Computed values

We ran r²SCAN on FeBi$_2$F$_8$ (C2/m, No. 12) (remark: doubtful) and found that its hole mass (harmonic mean over directions) is 6.873 m_e.
We ran r2SCAN+D3(BJ) on As2S3 (P-1) (+2% biaxial strain in the (001) plane) and found that its hole mass (harmonic mean over directions) is 1.315 m_e, its energy relative to the unstrained cell is 3.092 meV/atom and its mean in-plane stress, positive in tension is 1.060 GPa.
When K$_3$Tl$_2$Br$_5$ (I4/mmm, No. 139) is calculated with MS0, the hole mass (harmonic mean over directions) is 0.588 m_e.
We ran r²SCAN on Ag$_3$TaSSe$_3$ (R3m, No. 160) ((11-20) plane strained biaxially by -1%) and found that its hole mass (harmonic mean over directions) is 0.684 m_e, its energy relative to the unstrained cell is 0.759 meV/atom and its mean in-plane stress, positive in tension is -0.381 GPa.
When Zr$_6$MoWN$_{12}$ (Cm, No. 8) ([010] axis strained by +1.5%, remaining dimensions unchanged) is calculated with GGA-PBEsol (remark: doubtful), the hole mass (harmonic mean over directions) is 1.541 m_e.
When normal spinel MgAl$_2$O$_4$ ((110) plane strained biaxially by -1%) is calculated with r²SCAN, the hole mass (harmonic mean over directions) is 2.071 m_e, the energy relative to the unstrained cell is 2.684 meV/atom and the mean in-plane stress, positive in tension is -4.324 GPa.
When MgB$_2$GeO$_6$ (R-3, No. 148) (sheared by +1.5% between the [1-100] and [0001] axes) is calculated with TPSS, the hole mass (harmonic mean over directions) is 1.483 m_e, the energy relative to the unstrained cell is 0.429 meV/atom and the shear stress is 1.062 GPa.
When InAl$_3$STe$_5$ (Cm, No. 8) (external pressure of 1.5 GPa) is calculated with LDA (remark: doubtful), the hole mass (harmonic mean over directions) is 0.636 m_e.
When Li2SnBr6 (P-31m) is calculated with vdW-DF (remark: doubtful), the hole mass (harmonic mean over directions) is 1.226 m_e.
When hexagonal La2O3 (P-3m1) (+4.5% shear strain between [1-100] and [0001]) is calculated with TASK (remark: doubtful), the hole mass (harmonic mean over directions) is 1.621 m_e.
We ran GGA-PBEsol on Cu$_4$I$_3$Cl (P-43m, No. 215) (biaxially strained by -1.5% in the (001) plane, cell otherwise fixed) and found that its hole mass (harmonic mean over directions) is 0.421 m_e, its energy relative to the unstrained cell is 4.199 meV/atom and its mean in-plane stress, positive in tension is -1.732 GPa.
We ran r2SCAN+D3(BJ) on monoclinic benzene (C$_6$H$_6$) (P2$_1$/c, No. 14) (external pressure of 1 GPa) (remark: doubtful) and found that its hole mass (harmonic mean over directions) is 2.161 m_e.
We ran r²SCAN on Ca$_2$PtO$_4$ (Cmmm, No. 65) (external pressure of 3 GPa) (remark: doubtful) and found that its hole mass (harmonic mean over directions) is 1.711 m_e.
We ran r²SCAN on NaLiH$_2$S$_2$ (Pm, No. 6) (remark: doubtful) and found that its hole mass (harmonic mean over directions) is 1.067 m_e.
We ran TASK on WTe2 (P-6m2) (remark: doubtful) and found that its hole mass (harmonic mean over directions) is 0.558 m_e.
When FrCrSe2 (R-3m) is calculated with GGA-PBEsol, the hole mass (harmonic mean over directions) is 0.955 m_e, the shear modulus (Hill average) is 28.78 GPa, the Young's modulus (Hill average) is 72.08 GPa, the elastic constant C11 is 89.99 GPa, the elastic constant C12 is 25.17 GPa and the elastic constant C13 is 28.65 GPa.
When Rb$_2$MgCdF$_6$ (Fm-3m, No. 225) ((001) plane strained biaxially by -1%) is calculated with HSE (remark: doubtful: two programs disagree under PBEsol), the hole mass (harmonic mean over directions) is 6.533 m_e.
We ran LMBJ on CaIrO3-type Al$_2$O$_3$ (external pressure of 6 GPa) and found that its hole mass (harmonic mean over directions) is 1.232 m_e.
We ran GGA-PBEsol on Li$_2$BeSiTe$_4$ (P1, No. 1) ((001) plane strained biaxially by +4.5%) and found that its hole mass (harmonic mean over directions) is 0.636 m_e, its energy relative to the unstrained cell is 9.443 meV/atom and its mean in-plane stress, positive in tension is 1.250 GPa.
We ran SOGGA on NaFeO$_3$ (R-3, No. 148) and found that its hole mass (harmonic mean over directions) is 3.790 m_e and its largest spin moment on one atom is 2.144 μB.
When C14H24Si2 (C2/m) is calculated with rVV10 (remark: doubtful), the hole mass (harmonic mean over directions) is 2.648 m_e.
We ran LDA on Sn$_2$ZrPbO$_6$ (P4mm, No. 99) (external pressure of 2.5 GPa) and found that its hole mass (harmonic mean over directions) is 0.758 m_e.
When Li$_2$ZnSiS$_2$Te$_2$ (C2, No. 5) is calculated with GGA-PBEsol, the hole mass (harmonic mean over directions) is 1.101 m_e and the median energy of the optical transitions is 4.994 eV.
When BeAs$_2$ (C2/c, No. 15) is calculated with TM, the hole mass (harmonic mean over directions) is 0.189 m_e.
We ran r²SCAN on SnSiO$_4$ (Cc, No. 9) (remark: doubtful) and found that its hole mass (harmonic mean over directions) is 3.782 m_e.
When Pb2CaB6O12 (R-3) is calculated with LDA, the hole mass (harmonic mean over directions) is 1.465 m_e.
When LaAgSeTe (R-3m) is calculated with GAM, the hole mass (harmonic mean over directions) is 0.737 m_e.
When Rb$_2$SnBr$_2$I$_2$ (I4/mmm, No. 139) is calculated with AM05, the hole mass (harmonic mean over directions) is 0.151 m_e.
We ran AM05 on Rb$_3$ReO$_4$ (Imm2, No. 44) (remark: doubtful) and found that its hole mass (harmonic mean over directions) is 3.353 m_e.
When K$_2$HgTiSe$_4$ (I-42m, No. 121) is calculated with GGA-PBEsol, the hole mass (harmonic mean over directions) is 1.023 m_e, the shear modulus (Hill average) is 13.60 GPa, the Young's modulus (Hill average) is 34.65 GPa, the elastic constant C11 is 42.96 GPa and the elastic constant C12 is 14.65 GPa.
We ran GGA-PBEsol on Sr$_{10}$N$_4$SeS$_3$ (P1, No. 1) ((010) plane strained biaxially by -1%) and found that its hole mass (harmonic mean over directions) is 1.795 m_e, its energy relative to the unstrained cell is 1.638 meV/atom and its mean in-plane stress, positive in tension is -1.076 GPa.
We ran r²SCAN on BaAg2SiTeS2Se (P1) and found that its hole mass (harmonic mean over directions) is 0.365 m_e.